Calculated properties

orthorhombic BaCaZnAg in #38 | vdW-DF2 (remark: doubtful: it includes the strain energy of another functional's geometry) | heat of formation -0.4 eV per atom
monoclinic ScTaIr2 in #6 | r²SCAN+SOC | heat of formation -0.8 eV per atom
tetragonal ordered CoNiAs0.75P0.25 in #107 | vdW-DF2 | heat of formation -0.1 eV per atom
tetragonal ordered Mg0.2Hg0.4Zn0.4S in #119 | vdW-DF-C09 (remark: doubtful: it includes the strain energy of another functional's geometry) | heat of formation -0.7 eV per atom
W2TaSi6 in Fmmm | PET-OMAD-S (machine-learned potential) | heat of formation -0.5 eV per atom
orthorhombic KGaH2 in #63 | r2SCAN | heat of formation -0.3 eV per atom
monoclinic Fr2Li3Br5 in #12 | PET-MAD-S 1.6+D3(BJ) (machine-learned potential) | heat of formation -2.0 eV per atom
tetragonal YInCu in #107 | r²SCAN+SOC | heat of formation -0.3 eV per atom
tetragonal Au2In2SnSb in #115 | rVV10 | heat of formation -0.1 eV per atom
Mg2ZrO4 in Imma | SevenNet-0 (machine-learned potential) | heat of formation -3.0 eV per atom
CoNiGe2 in Pmc21 | PET-OMat-S (machine-learned potential) | heat of formation -0.3 eV per atom
orthorhombic HfZrCoNi in #38 | PBEsol | heat of formation -0.4 eV per atom
rhombohedral Ti2GaC in #166 | PET-MAD-S 1.6 (machine-learned potential) | heat of formation -0.9 eV per atom
rhombohedral Sn2Zn3SSe4 in #160 | LDA (remark: doubtful: it includes the strain energy of another functional's geometry) | heat of formation -0.4 eV per atom
rhombohedral B4AsSb3 in #160 | HSE06 | heat of formation 0.2 eV per atom
trigonal Cu3Al3SeS5 in #157 | SevenNet-0 (machine-learned potential) | heat of formation -0.7 eV per atom
Cd2HgS2Te in P3m1 | PET-OMat-S (machine-learned potential) | heat of formation -0.4 eV per atom
trigonal Hf3C2N in #164 | r2SCAN (remark: doubtful: two programs disagree under PBEsol) | heat of formation -1.5 eV per atom
tetragonal CaSnSe2 in #123 | PBEsol | heat of formation -1.3 eV per atom
trigonal H2As2ZrO6 in #147 | rVV10 | heat of formation -1.6 eV per atom
triclinic ordered MgSiPSb0.5As0.5 in #1 | PBEsol | heat of formation -0.3 eV per atom
rhombohedral Rb3LuCl6 in #148 | LDA | heat of formation -2.3 eV per atom
tetragonal Hf3Se2 in #139 | PET-OMAD-S (machine-learned potential) (remark: doubtful: it includes the strain energy of another functional's geometry) | heat of formation -1.0 eV per atom
rhombohedral NaPSe2 in #166 | PBEsol | heat of formation -0.4 eV per atom